DFT-r2SCAN gives an O atom (bonded to 1 In, 1 Ga and 1 Zn; 3.36 Å from the defect) at an O vacancy holding one H (charge -1; as H on metal; the missing O was bonded to 2 In, 1 Ga and 1 Zn; nearest metals Ga at 1.7 Å, Zn at 2.6 Å, In at 2.6 Å, In at 3.0 Å and Zn at 3.4 Å) in amorphous InGaZnO4 of low density (4.75 g/cm³) (remark: not checked against measurements; a learned potential made the glass; it may ionize in a larger cell; metals trap two of the electrons, and in HSE06 such forms are almost never as stable as charge +1; includes a lasting rearrangement of the glass; without the cell's charged background, about 0.2 eV higher per unit of positive charge; with the core hole its sign may differ) an initial-state O 1s binding-energy shift (relative to its element's mean in the defect-free film) of -0.28 eV and an initial-state O 1s binding-energy shift (relative to the same atom without the defect) of 0.08 eV.
unimolecular rate theory on r2SCAN-D4//PBE0-D3(BJ) gives gaseous AlH2I (10 Pa in 100 Pa of N2) (remark: the same calculation in ωB97M-V missed its lab check on main-group rates; the program warned about an electronic state) a log10 of the total one-step unimolecular decomposition rate in s⁻¹ (100 °C) of -26.8, a log10 of the total one-step unimolecular decomposition rate in s⁻¹ (200 °C) of -18.7, a log10 of the total one-step unimolecular decomposition rate in s⁻¹ (300 °C) of -13.5 and a log10 of the total one-step unimolecular decomposition rate in s⁻¹ (400 °C) of -9.8.
r2SCAN+rVV10 predicts that the etch step (*N)3Si(NH2) + HF(g) → (*N)2SiF(NH2) + *NH (HF breaking the Si-N back bond) on amorphous Si3N4 with 4.3 NH2 and 4.3 NH per nm² (at the Si that starts bonded to N at 1.73, N at 1.73, N at 1.79 and N at 1.79 Å, whose 1.79 Å bond breaks, 1.16 nm² cell) (remark: one patch of a glass that a learned potential made; one site of one small amorphous model; the surface is metastable, as it has a lower form) has a zero-point correction to the activation barrier (from the adsorbed state) of 0.01 eV, a zero-point correction to the transition-state energy (relative to the separated reactants) of 0.09 eV and a zero-point correction to the adsorption energy before reaction of 0.07 eV.
r2SCAN+rVV10 with HSE06 band edges predicts that Sn substituting for Mo in 2H-MoSe2 (P63/mmc) has a zero phonon line (electron capture at charge 0) of 0.84 eV, a relaxation energy (electron capture at charge 0) of 0.04 eV and an emission width at 300 K (electron capture at charge 0) of 0.11 eV.
DFT-HSE06 gives the (011) twin plane in monoclinic HfO2 (remark: not checked against measurements; the cut leaves faces that lie above the crystal's plain ones; may depend on the cell's size) a work of separation of 2.75 J/m².
B2GP-PLYP-D3(BJ)//ωB97X-D3(BJ) predicts that the gas-phase ion-pair formation e⁻ + Zr(NMe2)(OH)2 → Zr(NMe2)(OH)⁺ + OH⁻ + e⁻ (remark: not checked against measurements) has a thermochemical threshold energy at 0 K of 9.61 eV.
transition-state theory on r2SCAN+rVV10 gives one Ne atom in normal-density amorphous SiO2 generated by bond switching (at one cell's bottleneck, in a ring of 7 Si and 7 O atoms, centred 2.41 Å from the nearest atom of the undisturbed glass, closest contact Ne to O 2.49 Å) (remark: this method missed its lab check on average over such films; the glass is a bond-switching model; uncertain by an order of magnitude or more; this model of silica is too open, and so too permeable) a log10 of the permeability in mol/(m s Pa) (that cell's, dilute gas, 25 °C) of -15.7, a log10 of the permeability in mol/(m s Pa) (that cell's, dilute gas, 200 °C) of -15.0, a log10 of the permeability in mol/(m s Pa) (that cell's, dilute gas, 400 °C) of -14.6 and a log10 of the permeability in mol/(m s Pa) (that cell's, dilute gas, 900 °C) of -14.1.
PBE0-D3(BJ)//ωB97X-D3(BJ) predicts that the PO⁺ + H + 2e⁻ channel in electron ionization of gaseous P(O)H (remark: not checked against measurements) has a thermochemical threshold energy at 0 K of 11.29 eV.
transition-state theory on optB88-vdW//r2SCAN+rVV10 predicts that the reaction Si(nBu)(OH)3 → C4H11O3Si* + H* (by O-H scission, with the H going to the surface's N; Si(nBu)(OH)3 = butyltrihydroxysilane) on bare (100) face of TiN (1.16 nm² cell, gas at 10 Pa) (remark: r2SCAN+rVV10 missed its lab check on sticking probabilities) has a Arrhenius activation energy of the reaction from the adsorbed state (250 °C) of 0.34 eV, a log10 of the rate constant of the reaction from the adsorbed state in s⁻¹ (250 °C) of 11.0, a log10 of the reverse rate constant in s⁻¹ (250 °C) of 8.7 and a log10 of the forward rate per site in s⁻¹, ignoring the reverse reaction (250 °C) of 4.3.
rev-vdW-DF2 gives the band of the rock of CH3 bonded to N (the 3rd highest in wavenumber of 4 such; one mode per cell) at the reacting site after the step SiMe3(NMe2) → SiMe3* + NMe2* on bare AlN(10-10) (0.9 nm² cell) (remark: the product may have lower forms) a harmonic wavenumber of 1065 cm-1.
LAK ΔSCF on r2SCAN geometries gives a Ga atom (neighbours O at 1.78, 1.94 and 1.95 Å; H at 1.54 Å; nearest metal Ga at 3.08 Å; 1.54 Å from the defect) at interstitial H (charge -1; as H on metal; nearest metals Ga at 1.5 Å, Ga at 1.9 Å, Ga at 3.1 Å, Ga at 3.6 Å and In at 3.8 Å) in amorphous indium gallium zinc oxide with an atomic ratio of In:Ga:Zn = 2:3:1 (remark: not checked against measurements; a learned potential made the glass; usually not the lowest form at this charge; includes a lasting rearrangement of the glass; without the cell's charged background, about 0.2 eV higher per unit of positive charge) a core-level Ga 2p binding-energy shift (relative to its element's mean in the defect-free film) of -0.11 eV.
transition-state theory on rev-vdW-DF2//r2SCAN+rVV10 (no better than guessing on published processes) predicts that the initial uptake of MoCl5 after the inhibitor 3-hexyne (100 Pa; a full layer wherever it stays) on clean Co(0001) compared with amorphous SiO2 with an OH density of 4.1 nm⁻² (precursor at 10 Pa) (remark: this method missed its lab check on sticking probabilities; first steps on ideal surfaces, not a film's selectivity; one patch of a glass that a learned potential made; the limits are for a further step that takes 1 s or no time; the slab has a lower form; this approach missed its lab check on selectivity; uptake on Co(0001) is rough; uptake on SiO2 may be too low) has a lower limit of log10 of the uptake rate on Co(0001) over that on SiO2 (250 °C) of -3.7, a lower limit of log10 of the uptake rate on Co(0001) over that on SiO2 (400 °C) of -5.9, a lower limit of log10 of the uptake rate on Co(0001) over that on SiO2 (550 °C) of -7.3, a upper limit of log10 of the uptake rate on Co(0001) over that on SiO2 (250 °C) of 2.0, a upper limit of log10 of the uptake rate on Co(0001) over that on SiO2 (400 °C) of 2.4 and a upper limit of log10 of the uptake rate on Co(0001) over that on SiO2 (550 °C) of 2.3.
DFT-HSE06 gives Cu substituting for Hf in triclinic ordered Hf0.5Zr0.5O2 (P-1) (an ordered alloy, with the pure elements as reservoirs) (remark: a hybrid suits this metal reservoir poorly; not checked against measurements) a formation energy with Fermi level in mid gap of 9.49 eV, a most stable charge with Fermi level in mid gap of -2 e, a formation energy with Fermi level at valence band top (charge +3) of 9.76 eV, a formation energy with Fermi level at valence band top (charge +1) of 10.82 eV, a formation energy with Fermi level at valence band top (charge -1) of 13.53 eV and a formation energy with Fermi level at valence band top (charge -2) of 14.94 eV.
PBE0-D3(BJ)//ωB97X-D3(BJ) predicts that the gas-phase dissociative ionization e⁻ + MoClBr → MoCl + Br⁺ + 2 e⁻ (remark: not checked against measurements) has a thermochemical threshold energy at 0 K of 15.07 eV.
a collision-limit estimate on ωB97M(2)//PBE0-D3(BJ) gives the gas-phase reaction Cu(acac)(vtms) → Cu(acac) + SiMe3(vinyl) (acac: acetylacetonato, vtms: vinyltrimethylsilane) (remark: not checked against measurements) a log10 of an upper bound on the high-pressure rate constant in s⁻¹ (200 °C) of -1.2, a log10 of an upper bound on the high-pressure rate constant in s⁻¹ (300 °C) of 2.5 and a log10 of an upper bound on the high-pressure rate constant in s⁻¹ (400 °C) of 5.0.
ωB97M-V//r2SCAN+rVV10 predicts that HCl adsorbed on bare 4H-SiC(11-20) (coverage 0.93 per nm², intact) (remark: the same calculation in r2SCAN+rVV10 missed its lab check; at best metastable, as a reacted form is lower in r2SCAN+rVV10) has an adsorption energy (negative if bound) of -0.53 eV.
harmonic transition-state theory on RPBE//rev-vdW-DF2 gives the reaction Ni(dmap)* + O* → Ni(CH3N(CH2)CH2CH(CH3)O)* + OH* on Ni(111) (dmap: 1-dimethylamino-2-propoxide) a log10 of the forward rate constant in s⁻¹ (200 °C, per site at unit coverages) of -2.5, a log10 of the forward rate constant in s⁻¹ (300 °C, per site at unit coverages) of 0.2, a log10 of the forward rate constant in s⁻¹ (400 °C, per site at unit coverages) of 2.2 and a log10 of the backward rate constant in s⁻¹ (300 °C, per site at unit coverages) of 5.5.
DFT-PBEsol predicts that Ge-doped anatase TiO2 (2 Ge replacing Ti per 8 f.u.) (one quasi-random cell, stress-free, space group C2/m, the ideal anatase cell's axes a ≤ b, single domain at 0 K and fixed strain) (remark: the same calculation in r2SCAN+rVV10 missed its lab check) has a lowest principal static permittivity of 22.3, a middle principal static permittivity of 35.3 and a highest principal static permittivity of 38.6.
r2SCAN+rVV10 gives SiH2(NHtBu)2 adsorbed on Si(111), with one H on each top Si atom (coverage 0.65 per nm², intact) (remark: not checked against measurements) an adsorption energy (negative if bound) of -0.44 eV.
rev-vdW-DF2//r2SCAN+rVV10 gives the reaction AlEt3 → C6H14Al* + H* (by C-H scission; AlEt3 = triethylaluminium) at a full inhibitor layer of aniline (bound by aniline → C6H6N* + ½ H2; 2.6 per nm²) on clean Mo(110) (1.54 nm² cell) (remark: not checked against measurements; other bonds change too) a reaction energy (from the separated reactants to the adsorbed products) of 0.37 eV.
PBE0-D3(BJ)//ωB97X-D3(BJ) gives gaseous [AlBr3]2 (name: aluminium tribromide dimer) (remark: not checked against measurements) a vertical electron affinity of 0.33 eV, an adiabatic electron affinity (the anion is rearranged) of 2.00 eV and an anion vertical detachment energy (the anion is rearranged) of 4.61 eV.
B2GP-PLYP-D3(BJ)//ωB97X-D3(BJ) gives gaseous RuMeF2⁻ (triplet, anion of: difluoro(methyl)ruthenium) (remark: the singlet is spin-contaminated, so the true gap is probably about twice this) an electronic energy of the singlet relative to the triplet of 0.45 eV.
ωB97M-V//PBE0-D3(BJ) predicts that the gas-phase reaction SiCl3N(C(CH3)(NCH3))(CH3) → CH3NC(CH3)NCH2 + SiHCl3 (remark: this method missed its lab check on main-group barriers) has an activation enthalpy at 298 K (one step) of 254.9 kJ/mol.
HSE06 on r2SCAN geometries gives P6_3mc ZnO with a substitutional Sb_Zn concentration of 8.8×10²⁰ cm⁻³ (2.08% of Zn sites) (periodic array of neutral dopants, at the undoped r2SCAN lattice, site symmetry 3m, no spin-orbit coupling) (remark: not checked against measurements; another form is close in energy, and other methods may prefer it) a dopant scattering potential for electrons (rms matrix element times cell volume, between states 0.60 Å⁻¹ apart and 1.05 eV from the band edge) of 97 eV Å³.
ωB97X-D3(BJ) gives gaseous InHCl (name: chlorohydridoindium) a Hirshfeld charge on the In atom of 0.42 e, a Hirshfeld charge on the H atom of -0.11 e, a Hirshfeld charge on the Cl atom of -0.31 e, a Hirshfeld spin population on the In atom of 0.70, a Hirshfeld spin population on the H atom of 0.20 and a Hirshfeld spin population on the Cl atom of 0.10.
r2SCAN+rVV10//rev-vdW-DF2 predicts that the reaction SiCl3I* → SiCl3* + I* on Si-terminated HfSi(210) (axes b < c < a) (remark: the same calculation in rev-vdW-DF2 missed its lab check; an adsorbate has partly split; the barrier may be too low, as DFT didn't follow the whole path; it probably has a faster way to split) has an activation barrier from the adsorbed reactant of 0.05 eV.
HSE06 + transition-state theory with a kT/h prefactor gives an O vacancy near the interface of amorphous Al2O3 on amorphous InGa3Zn2O8 (0.3 Å into the amorphous InGa3Zn2O8 from interface 1, total charge +2, reaction: H in the O vacancy + H on a nearby anion → the vacancy + H2) (remark: one path at one site in one model; not checked against measurements) a log10 of the zero-point-corrected forward rate per second (at 125 °C) of -10.4, a log10 of the zero-point-corrected forward rate per second (at 400 °C) of -0.7, a log10 of the zero-point-corrected reverse rate per second (at 125 °C) of 5.3 and a log10 of the zero-point-corrected reverse rate per second (at 400 °C) of 8.6.
DFT-PBEsol gives Pca2₁ HfO2 with 3.12% Mg on cation sites, compensated by vacancies on 1.56% of O sites ((111) film at -1% biaxial strain, one quasi-random Hf31MgO63 cell) (remark: not checked against measurements) a mean static permittivity (at fixed strain) of 21.5, a static permittivity normal to the film (at fixed strain) of 22.5, a mean optical permittivity of 5.06, a static permittivity along the long axis a (at fixed strain) of 19.2, a static permittivity along b (at fixed strain) of 23.1 and a static permittivity along the polar axis c (at fixed strain) of 22.1.
r2SCAN+rVV10 gives Pca2₁ ZrO2 with 6.25% Sc on cation sites, compensated by vacancies on 1.56% of O sites ((001) film at +1% biaxial strain, one quasi-random Zr30Sc2O63 cell, uniform polarization reversal through the tetragonal structure) a mean travel of the anions relative to the cations of 0.523 Å and an effective charge of an anion over its travel of -1.93 e.
CCSD(T)//ωB97X-D3(BJ) predicts that the gas-phase dissociation Sn(O)H → SnH + O (remark: not checked against measurements) has a bond dissociation energy at 0 K of 3.56 eV.
DFT-r2SCAN gives an In atom (bonded to 6 O; 2.63 Å from the defect) at interstitial H (charge +1; as a hydroxyl; nearest metals Ga at 2.4 Å, Ga at 2.5 Å, In at 2.5 Å, In at 2.6 Å and Ga at 3.1 Å) in a-InGaO (In:Ga = 1:1) (remark: not checked against measurements; a learned potential made the glass; without the cell's charged background, about 0.2 eV higher per unit of positive charge; with the core hole its sign may differ) an initial-state In 1s binding-energy shift (relative to its element's mean in the defect-free film) of -0.25 eV and an initial-state In 1s binding-energy shift (relative to the same atom without the defect) of 0.18 eV.
DFT-r2SCAN predicts that Pca2₁ ZrO2 with 6.25% Co on cation sites, compensated by vacancies on 3.12% of O sites (stress-free, one quasi-random Zr30Co2O62 cell, uniform polarization reversal with oxygen crossing the cation planes, through Pbcm) (remark: not checked against measurements) has a switching barrier of 128.0 meV per formula unit, an energy of the reversed state relative to the start, with the dopants left in place of 0.1 meV per formula unit and a spontaneous polarization (half the charge switched along c) of 66.2 μC/cm².